Relaxed structures from a DFT study of these cases:
- an O vacancy with 2 N in place of 2 O beside it near the interface of amorphous ZrO2 on amorphous Al2O3
- an O vacancy near the interface of amorphous ZrO2 on amorphous Al2O3

They can include metastable forms and reference structures, such as a clean host or a free molecule. Learned potentials proposed many of the starting structures, and made any amorphous part.

A periodic cell (Al52N2O155Zr40, charge +2), relaxed in r2SCAN:
249
Lattice="11 0 0 0 11 0 0 0 23.5601" pbc="T T T"
O 0.673 4.525 0.139
Al 3.233 7.147 0.113
Zr 10.968 6.569 0.154
Zr 1.069 9.481 0.363
Zr 4.597 2.281 0.453
O 9.588 3.108 0.529
O 7.013 7.281 0.466
O 2.279 0.155 0.566
O 3.684 5.424 0.565
Zr 8.106 1.792 0.83
O 10.031 8.287 1.025
Zr 7.981 8.927 1.099
Zr 4.44 10.006 1.066
O 1.591 7.563 1.305
O 4.326 7.772 1.449
O 8.566 10.929 1.384
O 7.394 5.006 1.562
O 0.828 1.95 1.659
O 6.262 9.831 1.801
Zr 5.33 5.8 1.882
O 4.287 1.074 1.998
O 4.961 3.677 2.033
Zr 10.982 3.808 2.15
O 10.195 5.86 2.086
O 0.698 9.837 2.364
O 6.911 1.611 2.529
O 3.274 9.851 2.722
Zr 2.044 0.59 2.76
Zr 10.623 8.074 3
O 1.627 4.308 3.05
O 8.494 8.954 3.131
O 6.654 6.734 3.338
Zr 2.963 7.906 3.276
Zr 8.257 5.341 3.37
O 3.946 6.118 3.418
O 9.461 3.593 3.537
Zr 7.379 10.807 3.487
Zr 5.187 2.355 3.597
O 1.221 7.03 3.938
O 9.089 0.731 4.124
O 3.33 1.498 4.153
O 6.908 3.905 4.199
O 9.392 6.933 4.344
O 0.951 0.735 4.447
O 6.015 9.537 4.47
Zr 2.676 4.923 4.587
O 4.397 3.841 4.785
Zr 7.47 7.953 4.873
O 10.896 8.949 4.925
O 6.543 1.347 5.01
Zr 8.349 2.489 4.978
O 3.425 8.374 5.176
Zr 10.355 10.809 5.487
O 1.768 3.32 5.586
O 7.505 5.966 5.655
O 8.423 9.711 5.654
Zr 2.338 1.362 5.948
Zr 10.963 7.074 5.876
Zr 5.86 4.69 6.024
Zr 4.793 9.442 6.15
O 10.24 5.072 6.166
O 1.668 5.847 6.194
O 10.008 1.895 6.257
O 4.17 0.448 6.448
O 4.226 5.873 6.572
O 7.732 3.463 6.67
O 6.491 8.282 6.661
O 1.297 10.784 6.712
Zr 0.713 4.023 7.151
O 4.978 3.252 7.326
Zr 8.551 5.287 7.439
O 9.477 7.287 7.355
O 0.926 7.996 7.589
O 9.887 10.477 7.586
Zr 5.659 1.379 7.686
Zr 2.883 6.856 7.696
Zr 7.792 9.634 7.652
O 7.664 0.79 7.777
O 1.735 2.268 7.913
O 3.625 8.722 7.901
O 6.545 5.325 8.028
O 5.788 10.25 8.018
Zr 9.488 1.559 8.233
O 10.034 3.608 8.336
Zr 0.746 10.007 8.449
O 1.208 5.464 8.593
Zr 5.161 4.386 9.126
O 4.22 0.936 9.201
Zr 10.732 7.067 9.229
O 9.115 5.731 9.346
O 3.911 6.135 9.424
O 0.054 0.781 9.494
O 6.167 2.591 9.543
O 8.32 9.213 9.536
Zr 4.271 9.783 9.561
O 3.302 3.679 9.754
Zr 2.264 1.821 9.861
O 5.739 8.284 9.928
O 2.221 10.418 9.857
O 10.894 8.903 10.018
O 8.983 2.139 10.112
O 1.741 7.343 10.085
Zr 9.748 4.044 10.466
Zr 2.171 5.328 10.524
O 0.978 3.578 10.629
O 5.621 10.58 11.039
Zr 5.545 1.527 11.094
O 5.683 4.997 11.125
O 10.889 5.913 11.075
Zr 7.219 9.349 11.14
Zr 4.927 7.061 11.272
O 3.597 8.733 11.316
Zr 10.123 0.811 11.439
Zr 1.504 8.907 11.507
O 3.662 1.771 11.558
O 8.086 0.327 11.842
O 1.267 1.362 11.782
O 8.388 4.582 11.75
Al 6.804 4.221 12.22
O 3.219 6.045 12.152
O 10.184 2.713 12.264
O 10.914 10.061 12.302
Al 0.898 3.099 12.371
N 6.447 7.76 12.497
O 6.591 2.493 12.576
Al 10.89 6.202 12.816
Al 2.712 1.215 12.964
O 1.117 7.465 13.024
N 7.519 8.674 13.127
O 0.809 4.744 13.181
Al 8.009 1.406 13.345
O 2.106 10.468 13.387
O 2.167 2.827 13.619
Al 7.576 6.806 13.625
O 9.3 6.146 13.694
O 9.726 0.718 13.796
Al 2.721 6.653 13.781
O 4.228 0.687 13.865
O 6.968 4.994 13.875
Al 0.269 10.643 14.019
O 3.405 8.211 14.275
O 8.551 2.793 14.401
Al 8.79 4.509 14.416
Al 3.544 10 14.408
O 6.941 0.495 14.462
O 4.521 5.98 14.55
Al 6.957 9.708 14.626
Al 1.498 4.088 14.818
Al 5.441 1.326 14.941
Al 10.139 2.064 15.005
O 0.759 1.165 15.08
O 5.273 9.482 15.136
Al 5.65 4.842 15.198
O 2.02 5.802 15.236
O 6.796 7.199 15.216
Al 4.885 7.64 15.2
O 10.63 3.953 15.335
O 5.407 3.069 15.362
O 10.755 9.664 15.406
O 8.153 9.323 15.875
O 2.992 10.747 15.945
O 8.429 5.163 16.07
Al 2.084 1.306 16.234
O 2.228 3.16 16.195
Al 8.15 7.576 16.336
O 9.581 1.29 16.494
O 9.889 7.162 16.474
Al 9.312 10.5 16.558
O 5.192 0.994 16.735
Al 10.191 5.266 16.683
Al 0.036 8.514 16.71
O 4.336 7.487 16.878
Al 2.236 6.276 16.973
O 5.868 4.886 17.068
Al 5.513 2.716 17.18
Al 4.243 10.499 17.218
O 1.605 7.951 17.335
O 0.693 5.537 17.515
O 7.249 2.88 17.568
Al 7.646 4.667 17.589
Al 8.517 1.712 17.804
O 7.299 7.299 17.83
O 10.319 9.761 17.829
O 7.999 0.048 17.861
O 2.53 1.502 17.927
Al 2.538 3.37 17.959
O 3.169 5.203 18.034
Al 5.558 7.808 18.079
O 5.546 9.602 18.137
O 9.587 4.409 18.172
O 2.966 10.111 18.437
O 4.392 3.184 18.501
Al 4.858 5.06 18.632
Al 2.113 8.678 18.883
Al 6.959 10.264 19
O 1.151 3.554 19.098
Al 0.161 5.056 19.223
O 7.596 5.154 19.297
O 9.127 2.109 19.371
O 5.258 6.67 19.374
Al 2.61 0.531 19.514
Al 10.652 10.414 19.454
Al 7.959 6.985 19.552
O 0.797 0.689 19.742
O 9.688 6.911 19.697
Al 8.811 3.889 19.839
O 7.587 8.859 19.804
O 0.658 9.025 19.833
O 1.107 6.285 20.139
O 3.019 7.962 20.179
O 6.638 0.497 20.279
Al 0.924 2.369 20.403
O 5.261 4.479 20.401
O 2.692 2.058 20.461
Al 3.916 3.264 20.625
Al 10.982 7.59 20.608
O 9.383 10.802 20.581
Al 8.225 1.323 20.746
O 10.287 4.253 20.754
O 3.68 10.678 20.8
Al 2.649 6.352 21.033
O 7.812 3.095 21.089
Al 5.633 6.096 21.198
O 7.202 6.946 21.239
O 2.917 4.565 21.359
Al 3.897 8.912 21.427
Al 5.219 0.324 21.477
Al 7.163 8.678 21.514
O 5.016 2.264 21.601
O 5.593 9.402 21.719
Al 6.341 3.466 21.883
O 4.26 6.979 21.96
O 0.393 2.419 22.11
O 0.031 8.105 22.302
Al 9.457 10.637 22.349
O 8.402 1.03 22.493
Al 10.3 3.861 22.577
O 6.273 5.073 22.602
O 8.344 9.304 22.631
O 1.89 6.381 22.673
O 9.342 5.508 22.922
Al 2.433 4.564 23.135
O 3.056 8.935 23.07
O 0.01 10.975 23.06
O 5.06 0.382 23.247
O 2.718 2.79 23.43
Al 1.228 1.539 23.491
O 6.543 2.714 23.517
Al 7.668 5.738 23.485

A periodic cell (Al52N2O155Zr40, charge +2), relaxed in r2SCAN:
249
Lattice="11 0 0 0 11 0 0 0 23.5601" pbc="T T T"
O 6.537 2.7 0.003
O 0.644 4.512 0.144
Zr 10.944 6.556 0.142
Al 3.222 7.133 0.106
O 7.053 7.283 0.436
Zr 1.057 9.462 0.375
Zr 4.575 2.257 0.464
O 9.566 3.095 0.527
O 2.256 0.149 0.588
O 3.657 5.41 0.579
Zr 8.1 1.786 0.861
O 10.037 8.279 1.034
Zr 8 8.912 1.082
Zr 4.43 9.986 1.083
O 1.582 7.544 1.301
O 4.316 7.752 1.451
O 8.539 10.93 1.454
O 7.352 4.996 1.583
O 0.788 1.939 1.663
O 6.264 9.796 1.788
Zr 5.28 5.783 1.907
O 4.347 1.048 2.017
O 4.926 3.658 2.051
O 10.159 5.855 2.093
Zr 10.95 3.807 2.158
O 0.685 9.799 2.387
O 6.951 1.622 2.664
O 3.253 9.849 2.721
Zr 1.977 0.566 2.773
O 1.589 4.322 3.04
Zr 10.598 8.026 3.027
O 8.478 8.926 3.146
Zr 2.916 7.9 3.26
Zr 8.203 5.305 3.405
O 3.902 6.108 3.428
O 6.607 6.714 3.355
Zr 7.368 10.75 3.459
Zr 5.144 2.367 3.612
O 9.419 3.568 3.557
O 1.188 6.999 3.948
O 3.264 1.523 4.113
O 9.018 0.67 4.226
O 6.843 3.866 4.225
O 9.352 6.903 4.369
O 0.886 0.735 4.453
O 6.02 9.525 4.473
Zr 2.588 4.964 4.611
O 4.307 3.832 4.792
Zr 7.434 7.904 4.894
Zr 8.305 2.456 5.003
O 10.861 8.921 4.958
O 3.374 8.386 5.136
O 6.453 1.374 5.227
O 1.671 3.361 5.572
O 7.48 5.877 5.63
Zr 10.334 10.777 5.565
O 8.404 9.627 5.763
Zr 2.32 1.405 5.926
Zr 5.749 4.694 6.039
Zr 10.861 7.077 5.957
Zr 4.759 9.415 6.127
O 10.174 5.087 6.236
O 1.569 5.895 6.226
O 9.937 1.847 6.324
O 4.136 0.43 6.394
O 4.108 5.858 6.557
O 6.435 8.181 6.647
O 7.646 3.369 6.728
O 1.283 10.825 6.693
Zr 0.706 4.046 7.215
Zr 5.796 1.387 7.431
O 4.935 3.242 7.355
Zr 8.466 5.213 7.446
O 9.281 7.306 7.377
O 0.73 7.967 7.73
Zr 7.818 9.452 7.705
O 9.922 10.396 7.661
Zr 2.801 6.817 7.773
O 1.821 2.329 7.87
O 3.556 8.724 7.898
O 5.822 10.222 7.86
O 7.712 0.662 8.005
O 6.45 5.359 7.98
Zr 9.505 1.524 8.311
O 9.963 3.614 8.367
Zr 0.897 9.982 8.434
O 1.389 5.332 8.62
O 4.399 1.012 9.085
Zr 5.135 4.41 9.159
O 0.185 0.82 9.396
O 8.926 5.707 9.384
O 3.88 6.142 9.443
Zr 10.259 7.412 9.389
O 6.349 2.752 9.509
Zr 4.413 9.787 9.499
O 8.547 8.716 9.562
O 2.386 10.508 9.739
Zr 2.442 1.76 9.758
O 5.879 8.281 9.89
O 3.297 3.673 9.957
O 1.613 7.355 10.125
O 10.981 9.195 10.163
O 9.176 2.115 10.297
Zr 9.719 4.165 10.457
Zr 2.137 5.386 10.596
O 0.738 3.689 10.718
O 5.954 10.638 10.733
Zr 5.665 1.541 10.877
O 5.838 4.984 11.09
O 10.625 6.116 11.125
O 3.661 8.801 11.194
Zr 5.12 7.097 11.331
Zr 7.347 9.257 11.263
Zr 10.389 0.682 11.361
O 3.808 1.558 11.456
Zr 1.643 8.878 11.536
O 1.44 1.391 11.592
O 8.344 0.1 12.066
O 8.568 4.197 12.126
O 3.33 6.121 12.138
N 7.147 7.379 12.196
Al 6.83 4.172 12.27
Al 0.932 3.034 12.384
O 0.04 10.099 12.452
O 6.241 2.522 12.674
N 6.08 8.402 12.674
Al 2.827 1.197 12.875
O 10.487 2.118 12.855
Al 10.948 6.236 12.861
O 1.231 7.464 13.037
O 0.865 4.736 13.091
O 2.252 10.493 13.36
O 2.28 2.81 13.543
Al 8.302 0.961 13.634
Al 7.696 6.622 13.724
O 4.31 0.736 13.848
O 9.415 6.084 13.779
Al 2.928 6.723 13.796
O 6.984 4.917 13.926
Al 0.517 10.551 14.115
Al 5.618 1.803 14.211
O 3.589 8.334 14.237
Al 8.873 4.317 14.265
O 9.689 0.239 14.435
O 8.607 2.584 14.396
O 4.677 6.101 14.467
Al 3.687 10.109 14.452
O 6.896 0.666 14.668
Al 1.592 4.089 14.762
Al 10.272 2.023 14.99
O 0.858 1.108 15.085
Al 5.088 7.786 15.135
O 10.734 3.883 15.243
Al 5.653 4.887 15.24
O 2.169 5.793 15.176
O 6.963 7.317 15.159
O 5.333 3.109 15.37
O 0.074 9.437 15.41
O 5.261 9.609 15.606
O 2.978 10.771 15.94
O 8.517 4.963 15.966
O 8.175 9.549 15.969
Al 9.702 10.537 16.139
Al 6.688 10.647 16.131
Al 2.168 1.328 16.231
O 2.297 3.163 16.152
Al 8.163 7.824 16.371
O 9.824 7.17 16.52
O 9.74 1.327 16.625
Al 10.201 5.217 16.603
O 4.35 7.43 16.793
Al 0.062 8.415 16.824
O 5.31 0.776 16.89
Al 2.342 6.272 16.935
O 5.941 5.039 17.019
Al 5.527 2.496 17.105
Al 4.213 10.333 17.171
O 7.243 2.87 17.441
O 0.734 5.526 17.4
O 1.647 7.893 17.403
Al 7.67 4.635 17.485
O 10.317 9.839 17.729
O 7.612 0.155 17.757
Al 8.49 1.681 17.752
O 7.286 7.376 17.816
O 2.574 1.524 17.923
Al 2.606 3.379 17.926
O 3.213 5.181 18.03
Al 5.517 7.724 18.056
O 9.644 4.417 18.158
O 5.504 9.502 18.253
O 4.482 3.168 18.368
O 2.933 10.094 18.43
Al 4.928 4.983 18.583
Al 2.096 8.672 18.921
O 1.207 3.566 19.066
Al 0.191 5.043 19.136
Al 6.885 10.262 19.086
O 7.591 5.132 19.21
O 9.019 2.105 19.339
O 5.232 6.61 19.365
Al 10.643 10.457 19.374
Al 2.625 0.542 19.483
Al 7.945 6.984 19.508
O 0.806 0.711 19.718
O 9.666 6.897 19.681
Al 8.814 3.896 19.8
O 7.649 8.896 19.835
O 0.592 9.026 19.787
O 1.094 6.28 20.105
O 2.986 7.968 20.223
O 6.626 0.506 20.357
Al 0.931 2.397 20.384
O 5.255 4.425 20.402
O 2.708 2.063 20.453
O 9.389 10.852 20.538
Al 10.955 7.581 20.585
Al 3.897 3.269 20.713
O 10.315 4.198 20.719
Al 8.21 1.352 20.767
O 3.678 10.674 20.799
Al 2.623 6.342 21.032
O 7.846 3.132 21.136
Al 5.611 6.071 21.176
O 7.175 6.928 21.187
O 2.892 4.562 21.393
Al 3.896 8.907 21.438
Al 5.202 0.31 21.502
Al 7.172 8.652 21.519
O 5.002 2.264 21.67
O 5.596 9.38 21.725
Al 6.35 3.455 21.911
O 4.247 6.955 21.964
O 0.396 2.401 22.106
O 0.011 8.086 22.287
Al 9.471 10.637 22.295
O 8.418 1.026 22.518
Al 10.28 3.835 22.554
O 6.258 5.068 22.607
O 8.356 9.315 22.625
O 1.865 6.373 22.675
O 9.324 5.481 22.911
O 3.049 8.928 23.081
O 0.001 10.952 23.063
Al 2.402 4.555 23.159
O 5.036 0.358 23.263
O 2.698 2.779 23.45
Al 1.207 1.526 23.495
Al 7.656 5.707 23.503

A periodic cell (Al52N2O155Zr40, charge +1, net moment 1 μB), relaxed in r2SCAN:
249
Lattice="11 0 0 0 11 0 0 0 23.5601" pbc="T T T"
O 0.697 4.52 0.119
Zr 10.996 6.561 0.127
Al 3.267 7.133 0.07
Zr 1.088 9.462 0.349
Zr 4.629 2.284 0.418
O 9.615 3.106 0.494
O 3.701 5.413 0.546
O 7.032 7.272 0.502
O 2.299 0.138 0.568
Zr 8.129 1.798 0.789
O 10.056 8.274 1.028
Zr 4.443 10.001 1.032
Zr 8.012 8.92 1.098
O 1.613 7.543 1.292
O 4.338 7.771 1.42
O 8.562 10.936 1.424
O 7.429 5.001 1.554
O 0.84 1.932 1.651
O 6.266 9.814 1.777
Zr 5.347 5.795 1.852
O 4.302 1.084 1.982
O 4.995 3.682 1.995
Zr 10.988 3.796 2.118
O 10.213 5.851 2.093
O 0.74 9.791 2.377
O 6.919 1.634 2.483
O 3.318 9.856 2.724
Zr 2.056 0.578 2.756
O 1.621 4.287 3.043
Zr 10.645 8.037 3.005
O 8.492 8.942 3.143
Zr 2.954 7.903 3.233
Zr 8.272 5.32 3.36
O 3.931 6.126 3.377
O 6.644 6.681 3.363
Zr 7.348 10.828 3.412
O 9.46 3.543 3.503
Zr 5.174 2.366 3.565
O 1.234 6.984 3.929
O 3.291 1.55 4.121
O 9.057 0.642 4.212
O 6.924 3.888 4.191
O 9.396 6.921 4.358
O 0.957 0.694 4.466
O 6.06 9.545 4.482
Zr 2.642 4.963 4.569
O 4.383 3.887 4.694
O 6.541 1.337 4.941
Zr 7.458 7.946 4.881
O 10.943 8.91 4.942
Zr 8.352 2.459 4.968
O 3.415 8.332 5.162
Zr 10.376 10.748 5.53
O 1.786 3.348 5.6
O 7.529 5.938 5.673
O 8.523 9.515 5.786
Zr 2.33 1.37 5.944
Zr 5.835 4.701 5.949
Zr 10.895 7.038 5.915
O 10.173 5.014 6.145
Zr 4.764 9.427 6.131
O 1.589 5.859 6.202
O 4.161 0.416 6.325
O 10.025 1.904 6.285
O 4.138 5.817 6.561
O 7.719 3.408 6.665
O 6.453 8.252 6.667
O 1.286 10.799 6.758
Zr 0.673 4.028 7.14
O 4.948 3.185 7.173
Zr 8.469 5.197 7.476
O 9.497 7.092 7.529
O 0.858 8.012 7.621
O 9.88 10.476 7.635
Zr 5.616 1.343 7.685
Zr 2.818 6.89 7.671
Zr 7.744 9.611 7.699
O 7.656 0.757 7.782
O 1.652 2.299 7.913
O 6.463 5.286 7.923
O 3.569 8.747 7.904
O 5.744 10.249 7.965
Zr 9.476 1.532 8.229
O 9.962 3.688 8.39
Zr 0.743 10.003 8.491
O 1.13 5.484 8.606
O 4.006 0.903 8.958
Zr 5.005 4.303 8.966
Zr 10.686 7.092 9.316
O 3.808 6.117 9.354
O 0.034 0.786 9.523
O 6.026 2.529 9.496
O 8.661 5.642 9.604
O 8.312 9.147 9.567
Zr 4.249 9.855 9.573
Zr 2.277 1.784 9.839
O 3.23 3.681 9.797
O 5.676 8.36 9.87
O 2.18 10.396 9.92
O 8.931 2.103 10.108
O 1.7 7.343 10.124
O 10.871 8.902 10.063
Zr 9.781 3.911 10.497
Zr 2.1 5.332 10.546
O 0.925 3.592 10.606
O 5.819 5.096 10.64
Al 7.438 5.663 10.936
O 5.718 10.673 10.902
O 10.781 5.902 11.072
Zr 4.851 7.003 11.08
Zr 7.22 9.286 11.199
Zr 5.784 1.604 11.294
O 3.621 8.76 11.329
Zr 10.11 0.791 11.503
O 3.807 1.663 11.473
Zr 1.535 8.937 11.575
O 1.341 1.395 11.767
O 8.267 4.387 11.82
O 8.1 0.369 11.897
N 6.838 7.159 11.851
O 3.273 6.02 12.124
O 10.228 2.748 12.22
O 10.947 10.093 12.324
Al 0.963 3.098 12.372
Al 2.826 1.227 12.919
Al 10.901 6.195 12.85
O 1.161 7.442 13.007
O 6.433 2.093 13.093
O 0.868 4.747 13.136
N 7.686 8.929 13.249
O 2.139 10.482 13.355
Al 8.049 1.266 13.544
O 9.259 6.11 13.547
O 2.282 2.854 13.565
Al 8.402 4.409 13.613
Al 7.545 6.958 13.566
O 9.827 0.789 13.784
Al 2.823 6.641 13.795
O 4.283 0.638 13.862
O 6.905 5.203 13.981
Al 0.341 10.723 14.056
O 3.501 8.255 14.211
O 8.628 2.85 14.353
Al 3.557 10.045 14.431
O 4.491 6.036 14.601
Al 5.613 1.435 14.733
O 7.104 0.368 14.764
Al 1.585 4.078 14.837
Al 6.978 9.569 14.894
Al 10.211 2.189 15.049
O 0.832 1.241 15.068
O 6.736 7.492 15.147
Al 5.646 4.851 15.16
O 2.04 5.823 15.227
Al 4.857 7.673 15.298
O 5.394 3.111 15.377
O 10.841 3.888 15.434
O 5.2 9.551 15.41
O 10.808 9.725 15.393
O 2.958 10.751 15.94
O 8.259 9.207 16.057
Al 2.168 1.335 16.224
O 2.412 3.179 16.169
O 8.419 5.457 16.183
Al 8.247 7.376 16.341
O 10.05 7.18 16.392
O 9.598 1.31 16.462
Al 10.212 5.246 16.592
Al 9.336 10.507 16.582
O 5.202 1.013 16.672
Al 0.097 8.556 16.676
Al 2.233 6.273 16.984
O 4.327 7.483 16.961
Al 5.511 2.688 17.145
O 5.866 4.943 17.065
Al 4.387 10.437 17.056
O 1.653 7.966 17.319
O 7.258 2.917 17.545
O 0.71 5.52 17.505
Al 7.646 4.72 17.571
Al 8.538 1.753 17.77
O 7.32 7.298 17.849
O 10.41 9.805 17.82
O 8.051 0.081 17.883
O 2.503 1.537 17.931
Al 2.565 3.387 17.951
O 9.625 4.367 18.145
O 3.182 5.214 18.064
Al 5.606 7.811 18.109
O 5.617 9.593 18.156
O 3.086 10.124 18.384
O 4.42 3.19 18.522
Al 4.887 5.074 18.61
Al 2.201 8.71 18.835
Al 7.018 10.258 18.991
O 1.192 3.556 19.117
Al 0.175 5.042 19.184
O 7.642 5.16 19.303
O 9.149 2.102 19.357
O 5.29 6.667 19.405
Al 10.721 10.415 19.442
Al 2.682 0.525 19.457
Al 7.996 6.985 19.55
O 9.722 6.938 19.693
O 0.869 0.669 19.764
Al 8.844 3.881 19.8
O 7.632 8.86 19.825
O 0.738 9.028 19.818
O 1.13 6.265 20.128
O 3.059 7.953 20.156
O 6.684 0.478 20.293
Al 1.002 2.344 20.391
O 5.333 4.468 20.405
O 2.76 2.033 20.457
Al 3.978 3.251 20.559
Al 0.04 7.598 20.574
O 9.441 10.795 20.568
Al 8.265 1.32 20.727
O 10.298 4.272 20.744
O 3.723 10.66 20.788
Al 2.68 6.336 20.988
O 7.862 3.092 21.093
Al 5.667 6.098 21.19
O 2.976 4.553 21.334
O 7.242 6.942 21.266
Al 3.928 8.906 21.403
Al 5.254 0.318 21.461
Al 7.194 8.678 21.516
O 5.054 2.258 21.586
Al 6.37 3.481 21.841
O 5.621 9.387 21.755
O 4.287 6.977 21.957
O 0.43 2.414 22.091
O 0.07 8.111 22.291
Al 9.499 10.619 22.318
O 8.44 1.006 22.483
Al 10.324 3.858 22.534
O 6.286 5.075 22.615
O 1.916 6.368 22.643
O 8.379 9.299 22.641
O 9.368 5.516 22.924
Al 2.461 4.552 23.097
O 3.065 8.93 23.052
O 0.028 10.97 23.077
O 5.085 0.386 23.238
O 2.738 2.78 23.425
Al 1.253 1.531 23.478
O 6.576 2.719 23.488
Al 7.689 5.746 23.468
